Calculated properties

Formula	Symmetry	Case	Method	Surface energy [J/m2]
Ag3Cu2	I4/mmm	(110) surface, 5.9 Å film	r²SCAN	1.18
Ca2PF	Pmmn	(010) surface, 10.6 Å film	PBEsol	0.85